Calculated properties

OH-terminated α-cristobalite SiO2(101) (4.9 single silanols/nm²), etch step (*O)3Si(OH) + HF(g) + MeOH(g) → (*O)3SiF + CH3OH(g) + H2O(g) (HF replacing OH, with MeOH as the proton's relay), 1.63 nm² supercell | transition-state theory on ωB97M-V//r2SCAN+rVV10 (remark: r2SCAN+rVV10 missed its lab check on barriers; the products lie above the transition state) | log10 of the rate constant of crossing the barrier in s⁻¹ (from the adsorbed state, 25 °C): -4.3 | log10 of the rate constant of crossing the barrier in s⁻¹ (from the adsorbed state, 250 °C): 2.6 | log10 of the rate constant of crossing the barrier in s⁻¹ (from the adsorbed state, 600 °C): 6.1
otherwise H-covered Si(001) with a (2×1) reconstruction, reaction CH3* + H* → CH4(g) (recombinative desorption) at neighbouring atoms of two dimers in one row (Si-CH3 and Si-H), 2.36 nm² supercell | transition-state theory on HSE06-D3(BJ)//r2SCAN+rVV10 (remark: r2SCAN+rVV10 missed its lab check on barriers; a state with two lone dangling bonds may have a lower, spin-polarized form) | log10 of the rate constant of crossing the barrier in s⁻¹ (400 °C): -9.2 | log10 of the rate constant of crossing the barrier in s⁻¹ (600 °C): -4.1 | log10 of the rate constant of crossing the barrier in s⁻¹ (800 °C): -0.8 | log10 of the rate constant of crossing the barrier in s⁻¹ (1000 °C): 1.4
adsorbate-free Si(001)-(2×1) surface whose three outermost layers are germanium, reaction SiH2Cl2(g) → SiHCl2* + H* (dissociative adsorption) at the two atoms of one dimer (bare Ge and bare Ge), 2.36 nm² supercell | transition-state theory on rev-vdW-DF2//r2SCAN+rVV10 (remark: r2SCAN+rVV10 missed its lab check on barriers) | log10 of the rate constant of crossing the barrier in s⁻¹ (from the adsorbed state, 800 °C): 8.8 | log10 of the rate constant of crossing the barrier in s⁻¹ (from the adsorbed state, 1000 °C): 9.3
β-Si3N4(0001) (NH2: 6.0 nm⁻², NH: 6.0 nm⁻²), etch step (*N)ZrF3 + HF(g) → *NH + ZrF4(g) (HF breaking the last Zr-N back bond; once the site has reacted with 2 HF; Zr in place of the reacting Si atom; the site also has a dative bond to *NH2), cell area 1.50 nm² | transition-state theory on HSE06-D3(BJ)//r2SCAN+rVV10 with a ωB97M-V cluster correction (remark: r2SCAN+rVV10 missed its lab check on barriers; a lower adsorbed state, with the proton already passed, may exist; the products lie above the transition state) | log10 of the rate constant of crossing the barrier in s⁻¹ (from the adsorbed state, 25 °C): -4.7 | log10 of the rate constant of crossing the barrier in s⁻¹ (from the adsorbed state, 250 °C): 2.7 | log10 of the rate constant of crossing the barrier in s⁻¹ (from the adsorbed state, 600 °C): 6.6
otherwise H-passivated GaN(0001) slab in which one Sc replaces the nearest like top-layer atom not bonded to the reactive site, reaction NH2* + H* → NH3(g) (recombinative desorption) at two neighbouring top atoms (Ga-NH2 and Ga-H), three-quarters of the surface atoms H-terminated, A = 1.05 nm² per cell | transition-state theory on r2SCAN+rVV10 (remark: this method missed its lab check on barriers; the products lie above the transition state; the surface rearranged as it relaxed) | log10 of the rate constant of crossing the barrier in s⁻¹ (700 °C): 2.0 | log10 of the rate constant of crossing the barrier in s⁻¹ (900 °C): 4.0 | log10 of the rate constant of crossing the barrier in s⁻¹ (1100 °C): 5.4
otherwise H-covered Si(001)-2×1, reaction Ge2H6(g) → GeH3* + GeH3* (dissociative adsorption; GeH3 goes to the Si atom and GeH3 to the P atom) at the two atoms of one dimer (bare Si and bare P), 2.36 nm² cell | transition-state theory on r2SCAN+rVV10 (remark: this method missed its lab check on barriers) | log10 of the rate constant of crossing the barrier in s⁻¹ (from the adsorbed state, 800 °C): 9.9 | log10 of the rate constant of crossing the barrier in s⁻¹ (from the adsorbed state, 1000 °C): 10.4
clean Ge(001)-(2×1) apart from the reaction site, reaction Cl* + H* → HCl(g) (recombinative desorption) at the two atoms of one dimer (Ge-Cl and Ge-H), 2.56 nm² supercell | transition-state theory on RPBE//r2SCAN+rVV10 (remark: r2SCAN+rVV10 missed its lab check on barriers; the products lie above the transition state) | log10 of the rate constant of crossing the barrier in s⁻¹ (300 °C): 1.1 | log10 of the rate constant of crossing the barrier in s⁻¹ (400 °C): 2.9 | log10 of the rate constant of crossing the barrier in s⁻¹ (500 °C): 4.2
otherwise clean GaAs(110), reaction CH3* + H* → CH4(g) (recombinative desorption) at two top atoms that surface each other across a trough (Ga-CH3 and As-H), 1.35 nm² cell | transition-state theory on RPBE//r2SCAN+rVV10 (remark: r2SCAN+rVV10 missed its lab check on barriers) | log10 of the rate constant of crossing the barrier in s⁻¹ (400 °C): 4.0 | log10 of the rate constant of crossing the barrier in s⁻¹ (550 °C): 5.6 | log10 of the rate constant of crossing the barrier in s⁻¹ (700 °C): 6.7
clean Si(001)-2×1, reaction C (adatom) + Si (top layer) → C (top layer) + Si (adatom) (an adatom's exchange into the top layer), 2.36 nm² cell | transition-state theory on RPBE//r2SCAN+rVV10 (remark: not checked against measurements) | log10 of the rate constant of crossing the barrier in s⁻¹ (400 °C): 6.7 | log10 of the rate constant of crossing the barrier in s⁻¹ (600 °C): 8.1 | log10 of the rate constant of crossing the barrier in s⁻¹ (800 °C): 9.1 | log10 of the rate constant of crossing the barrier in s⁻¹ (1000 °C): 9.7
clean (110) surface of AlAs, reaction Ga (adatom) + Al (top layer) → Ga (top layer) + Al (adatom) (an adatom's exchange into the top layer), 1.36 nm² supercell | transition-state theory on r2SCAN+rVV10 (remark: not checked against measurements) | log10 of the rate constant of crossing the barrier in s⁻¹ (400 °C): 1.8 | log10 of the rate constant of crossing the barrier in s⁻¹ (550 °C): 3.8 | log10 of the rate constant of crossing the barrier in s⁻¹ (700 °C): 5.2
clean AlN(0001) with a 2×2 Al-adatom reconstruction, reaction N2H4(g) → N2H3* + H* (dissociative adsorption; N2H3 goes to the Al rest atom and H to the Al adatom) at an adatom and the nearest rest atom (bare Al and bare Al), 1.00 nm² supercell | transition-state theory on rev-vdW-DF2//r2SCAN+rVV10 (remark: r2SCAN+rVV10 missed its lab check on barriers) | log10 of the rate constant of crossing the barrier in s⁻¹ (from the adsorbed state, 1100 °C): 11.7 | log10 of the rate constant of crossing the barrier in s⁻¹ (from the adsorbed state, 1350 °C): 12.0 | log10 of the rate constant of crossing the barrier in s⁻¹ (from the adsorbed state, 1600 °C): 12.2
Ir(111) with a terrace Cl coverage of 5.9 nm⁻², etch step *IrCl3 + *Cl → IrCl4(g) (the Ir is an adatom, and takes Cl from the terrace), 1.02 nm² supercell | transition-state theory on rev-vdW-DF2//r2SCAN+rVV10 (remark: not checked against measurements; the products lie above the transition state) | log10 of the rate constant of crossing the barrier in s⁻¹ (25 °C): 4.4 | log10 of the rate constant of crossing the barrier in s⁻¹ (250 °C): 8.0 | log10 of the rate constant of crossing the barrier in s⁻¹ (600 °C): 9.8
Co(0001) with 7.1 Cl per nm² on its terrace, etch step *CoCl2 + *Cl → CoCl3(g) (the Co is an adatom, and takes Cl from the terrace), 0.84 nm² cell | transition-state theory on RPBE//r2SCAN+rVV10 (remark: not checked against measurements; the products lie above the transition state) | log10 of the rate constant of crossing the barrier in s⁻¹ (from the start of the path, 25 °C): 10.6 | log10 of the rate constant of crossing the barrier in s⁻¹ (from the start of the path, 250 °C): 11.4 | log10 of the rate constant of crossing the barrier in s⁻¹ (from the start of the path, 600 °C): 11.8
hydroxylated β-Ga2O3(010), with 5.8 terminal OH and 5.8 bridging OH per nm², reaction O-H* + AlMe2(OiPr) → O-AlMe(OiPr)* + CH4 (first ligand exchange), 1.37 nm² cell | transition-state theory on r2SCAN+rVV10 (remark: this method missed its lab check on barriers) | log10 of the rate constant of crossing the barrier in s⁻¹ (from the adsorbed state, 100 °C): 4.0 | log10 of the rate constant of crossing the barrier in s⁻¹ (from the adsorbed state, 200 °C): 5.7 | log10 of the rate constant of crossing the barrier in s⁻¹ (from the adsorbed state, 300 °C): 6.8 | log10 of the rate constant of crossing the barrier in s⁻¹ (from the adsorbed state, 400 °C): 7.5
bare Ge(001)-2×1 surface, reaction AsH3(g) → AsH2* + H* (dissociative adsorption; AsH2 goes to the Ge atom and H to the Sn atom) at neighbouring atoms of two dimers in one row (bare Ge and bare Sn), 2.56 nm² supercell | transition-state theory on RPBE//r2SCAN+rVV10 (remark: r2SCAN+rVV10 missed its lab check on barriers; the adsorbed state is at another site) | log10 of the rate constant of crossing the barrier in s⁻¹ (from the adsorbed state, 300 °C): 7.1
clean (10-10) surface of GaN, reaction NH3(g) → NH2* + H* (dissociative adsorption; NH2 goes to the Al atom and H to the N atom) at two bonded surface atoms (bare Al and bare N), 1.32 nm² supercell | transition-state theory on HSE06-D3(BJ)//r2SCAN+rVV10 (remark: r2SCAN+rVV10 missed its lab check on barriers) | log10 of the rate constant of crossing the barrier in s⁻¹ (from the adsorbed state, 700 °C): 9.8 | log10 of the rate constant of crossing the barrier in s⁻¹ (from the adsorbed state, 900 °C): 10.4 | log10 of the rate constant of crossing the barrier in s⁻¹ (from the adsorbed state, 1100 °C): 10.9